| Crystal | System | Method | Remark | Isotropic ⁵⁵Mn hyperfine coupling a [MHz] | Axial ⁵⁵Mn hyperfine coupling b (A∥ = a + 2b) [MHz] |
|---|---|---|---|---|---|
| alpha-gallium nitride | beryllium interstitial adjacent to a manganese-for-gallium substitution (Be(i)–Mn(Ga)), charge +1, spin 5/2, about Cs symmetry, nucleus: Mn with 4 N at 1.97 to 2.18 Å and 1 Be at 2.28 Å, part of the defect and with the most spin | DD-PBE0 on HSE06 geometries | transition-metal guests' couplings missed their lab check; the orbital term is left out, and may be large | -50.3 | -1.93 |